Calculated properties

- amorphous SiO$_2$ bearing 4.1 OH groups per square nanometer, Si atom (in C3H9OSi; bonded to H, O and C, and to O of the surface) of the adsorbed product of the step O-H* + SiHMe(OEt)2 → O-SiHMe(OEt)* + EtOH, coverage 0.69 × 10¹⁴ cm⁻²: r2SCAN+rVV10 (remark: one small patch, and a learned potential made the glass; the surface is metastable, as it has a lower form; the product may have lower forms) r(Si-H) 1.48 angstrom, r(Si-O) 1.66 angstrom, r(Si-C) 1.84 angstrom, bond length between adsorbate Si and surface O 1.64 angstrom, vertical position with respect to the top non-H surface atom prior to adsorption 0.8 angstrom